According to r²SCAN+rVV10, cubic germanium(IV) fluoride (GeF4) (I-43m) has a calculated band gap Eg of 6.32 eV.
According to hybrid DFT (HSE06), orthorhombic Ag6SnTe4 (Fmm2) has a calculated band gap Eg of 0.28 eV.
At the hybrid DFT (HSE06) level, orthorhombic HfAt2O7 (Cmcm) shows a calculated band gap Eg of 4.00 eV.
According to hybrid DFT (HSE06), tetragonal BiCrGeO6 (P4_2nm) has a calculated band gap Eg of 1.83 eV.
At the r²SCAN+rVV10 level, triclinic C24H22CuN4O8 (P-1) shows a calculated band gap Eg of 1.93 eV.
At the hybrid DFT (HSE06) level, EuCrO3 (Pnma) shows a calculated band gap Eg of 1.76 eV.
According to r²SCAN+rVV10, hexagonal K4Na2AsP (P-6m2) has a calculated band gap Eg of 0.70 eV.
According to hybrid DFT (HSE06), TiBr2Cl (Amm2) has a calculated band gap Eg of 2.43 eV.
At the hybrid DFT (HSE06) level, monoclinic C32H30Cl2N6Pd (C2) shows a calculated band gap Eg of 4.42 eV.
According to hybrid DFT (HSE06), monoclinic C14H11N3S (C2) has a calculated band gap Eg of 3.34 eV.
At the DFT (r2SCAN) level, orthorhombic La2Ir2Au (Immm) shows a calculated band gap Eg of 0.00 eV.
According to DFT (r2SCAN), orthorhombic Zr5RuRh2 (Pbam) has a calculated band gap Eg of 0.00 eV.
At the hybrid DFT (HSE06) level, orthorhombic ordered HgSe0.25S0.75 (Pmn2_1) shows a calculated band gap Eg of 0.30 eV.
According to DFT (r2SCAN), hexagonal RhCu6Zn (P-6m2) has a calculated band gap Eg of 0.00 eV.
At the hybrid DFT (HSE06) level, monoclinic C8H6Cl2HgN4 (P2/c) shows a calculated band gap Eg of 3.73 eV.
In the lab, AgInMo2O8 (phase not stated) shows an optical gap of 2.25 eV (powder, nanostructure, hydrothermal nanosheets, from absorption edge, UV-vis diffuse reflectance). At the hybrid DFT (HSE06) level, monoclinic silver indium molybdate (AgInMo2O8) (C2) shows a calculated band gap Eg of 0.20 eV.
According to hybrid DFT (HSE06), tetragonal Sr3Sn2 (P4_32_12) has a calculated band gap Eg of 0.58 eV.
At the hybrid DFT (HSE06) level, In3GaBi4 (P-43m) shows a calculated band gap Eg of 0.00 eV.
At the DFT (r2SCAN) level, hexagonal LaIr6Si4 (P-6m2) shows a calculated band gap Eg of 0.00 eV.
According to hybrid DFT (HSE06), triclinic PdSBrCl (P-1) has a calculated band gap Eg of 2.34 eV.
According to hybrid DFT (HSE06), monoclinic TlAg3Br2Cl6 (C2/m) has a calculated band gap Eg of 0.47 eV.
At the hybrid DFT (HSE06) level, Ca2Mg2GeSi (P4mm) shows a calculated band gap Eg of 0.50 eV.
At the hybrid DFT (HSE06) level, triclinic C12H17NOZn (P-1) shows a calculated band gap Eg of 2.86 eV.
According to hybrid DFT (HSE06), triclinic C7H6ClNS (P-1) has a calculated band gap Eg of 3.16 eV.
At the hybrid DFT (HSE06) level, monoclinic Ni2TiS3 (P2_1/m) shows a calculated band gap Eg of 0.00 eV.
According to r²SCAN+rVV10, Ca2ZnSb2 (Pnma) has a calculated band gap Eg of 0.37 eV.
At the hybrid DFT (HSE06) level, trigonal SrY2Se3 (P-3m1) shows a calculated band gap Eg of 0.00 eV.
At the hybrid DFT (HSE06) level, monoclinic KC3O4N5 (P2_1/c) shows a calculated band gap Eg of 2.53 eV.
According to hybrid DFT (HSE06), Sr4N2Cl5 (Immm) has a calculated band gap Eg of 1.51 eV.
According to hybrid DFT (HSE06), tetragonal LaPt2SnSb (P4/nmm) has a calculated band gap Eg of 0.00 eV.
According to DFT (r2SCAN), tetragonal Ag2AuZn (P4/mmm) has a calculated band gap Eg of 0.00 eV.
At the GW (G0W0 from r²SCAN) level, LiNbO3-type nickel(II) titanate shows a calculated band gap Eg of 3.44 eV.